{"formula": "TaSiC2", "sg": "P3m1", "xc": "MACE-MPA-0 (machine-learned potential)", "c44 [GPa]": 41.48}
{"formula": "CdCuO2", "sg": "R3m", "case": "+1% uniaxial strain along [0001]", "xc": "MACE-MPA-0 (machine-learned potential)", "volume per atom [Å³/atom]": 14.3}